Crystal  System  Theory  Remark  Result
α-cristobalite SiO2(101) with 4.9 single silanols per nm²  N atom (in C5H15N2O3Sn; bonded to 2 C and Sn; accepting an H bond from O; one of 2 alike) of the adsorbed product of the step O-SnMe(NMe2)2* + O3 → O-Sn(NMe2)2(OOOMe)* (earlier: SnMe(NMe2)3 binds at O-H and loses NMe2 as HNMe2), coverage 0.61 per nm²  r²SCAN+rVV10  the product may have lower forms  r(N-C) 1.47 Å; r(N-Sn) 2.06 Å; hydrogen-bond distance to the H of the donor O–H group 1.64 Å; height h above the top non-H atom of the adsorbate-free slab 1.9 Å
hydroxylated monoclinic HfO<sub>2</sub>(-111) surface (2.3 terminal OH/nm², 2.3 bridging OH/nm²)  N atom (in C10H24N3W; bonded to C and W) of the adsorbed product of the step O-H* + W(NtBu)2(NMe2)2 → O-W(NtBu)2(NMe2)* + HNMe2, coverage 0.76 per nm²  r²SCAN+rVV10  the product may have lower forms  r(N-C) 1.44 Å; r(N-W) 1.75 Å; height h above the top non-H atom of the adsorbate-free slab 2.4 Å
pristine Cu<sub>2</sub>O (111) facet  N atom (bonded to 2 C and Si) of intact adsorbed SiMe2(NMe2)2, coverage 0.81 per nm²  r²SCAN+rVV10  another termination may be more stable; the surface is metastable, as it has a lower form  r(N-C) 1.46 Å; r(N-Si) 1.73 Å; height h above the top non-H atom of the adsorbate-free slab 2.2 Å
hydroxylated m-ZrO<sub>2</sub>(-111) at a bridging OH coverage of 4.5 nm⁻²  N atom (bonded to 2 C and Zr; one of 2 alike) of intact adsorbed Zr(NEtMe)4, coverage 0.75 per nm²  r²SCAN+rVV10  a bond of the surface opens  r(N-C) 1.45 Å; r(N-Zr) 2.09 Å; height h above the top non-H atom of the adsorbate-free slab 3.5 Å